DFT results

## process H₂O + Si(OH)(NHSiH₃)₃ → SiH₃(NH₂) + Si(OH)₂(NHSiH₃)₂ in the aqueous phase, 1 M undissociated species in pure water, implicit solvent only
ωB97M-V/SMD//B3LYP-D4 results
remark: checked against only a few measurements
free-energy change ΔG from reactants to products at 25 °C: -36.5 kJ mol⁻¹
reaction electronic energy: -18.3 kJ mol⁻¹

## bilayer of α-In2Se3 (fourfold side down) on α-In2Se3 (fourfold side up) in AcBbA AbBcA stacking, compressive normal stress of 0.5 GPa across the layers, letters run bottom to top, capital letters denote anions
optB86b-vdW results
remark: not checked against measurements; a layer's own planes slip at some shifts, so it may keep its form only by symmetry; sensitive to the choice of valence shells
energy (enthalpy) relative to AcBbA BcCaB stacking: 131.53 meV per unit cell
perpendicular distance between facing atomic planes of neighbouring layers: 3.699 Å

## the gas-phase reaction AlMe2(Me-amd) → AlMe2 + Me-amd, Me-amd: N,N'-dimethylacetamidinato
ωB97M(2)//PBE0-D3(BJ) results
remark: not checked against measurements
bond dissociation enthalpy at 298 K: 505.2 kJ mol⁻¹

## the fourth transition state in the aqueous cleavage of the Si-N bond of Si(NH2)F2-NH2 (a cluster model of silicon nitride) by HF with H3O⁺, 3 further explicit waters, etchant at 1 mol/L, its parts already together, associative path; at this point: H transfer
B3LYP-D4/C-PCM results
r(Si–N_leaving): 1.939 Å
absolute value of the imaginary frequency: 303 1/cm